{"compound": "BaFeCoAs2", "space_group": "I-4m2", "system": "(100) biaxial strain, ε = +2.4%", "method": "GGA-PBE", "lattice parameter c [Å]": 13.22, "theoretical density [g/cm³]": 6.506, "mean NN distance [Å]": 2.547, "shortest bond length from As to its first coordination sphere [Å]": 2.319, "largest As–ligand distance in the first coordination shell [Å]": 2.354, "lattice strain Δd/d_0 of the (100) planes [%]": -1.406}
{"compound": "KLaHf2O6", "space_group": "Amm2", "method": "GGA-PBEsol", "lattice constant a [Å]": 8.221, "cell length b [Å]": 5.746, "lattice parameter c [Å]": 5.772, "theoretical density [g/cm³]": 7.686, "mean NN distance [Å]": 2.177}
{"compound": "RuPtPdNi", "space_group": "Pmmm", "method": "PET-OMAD-S (machine-learned potential)", "V/N [A^3/atom]": 13}
{"compound": "MAX-phase Nb2CGa", "method": "WC", "average DOS within approximately ±0.2 eV of the Fermi level [states/eV per atom]": 0.441}
{"compound": "ZrMn4Si2", "space_group": "P4_2/mnm", "method": "GGA-PBE", "magnetic moment per atom [μB/atom]": 0.0}
{"compound": "zinc tin nitride (ZnSnN2)", "space_group": "R3m", "system": "at 9 GPa", "method": "SevenNet-0 (machine-learned potential)", "V/N [A^3/atom]": 13}
{"compound": "La8Ni3MnO17", "space_group": "C2", "method": "r²SCAN", "magnetic moment per atom [μB/atom]": 0.3}
{"compound": "Ti3Co3Ge2Si", "space_group": "P-62m", "system": "(0001) biaxial strain, ε = -3%", "method": "GGA-PBEsol", "remark": "doubtful", "energy relative to the unstrained structure [meV atom⁻¹]": 21.86}
{"compound": "Ruddlesden–Popper Sr2FeO3F", "system": "(001) biaxial strain, ε = -0.5%", "method": "r²SCAN", "magnetic moment per atom [μB/atom]": 0.7}
{"compound": "HZO (HfZrO4)", "space_group": "Pc", "method": "HSE06@PBE", "theoretical E_gap [eV]": 5.7}
{"compound": "BiSbSe3", "system": "sheet", "method": "GGA-PBE", "CBM effective mass [m_0]": 0.11}
{"compound": "In2Ga3N5", "space_group": "C2", "system": "ε_[010] = -1%, uniaxial", "method": "GGA-PBEsol", "largest Ga–ligand distance in the first coordination shell [Å]": 1.968}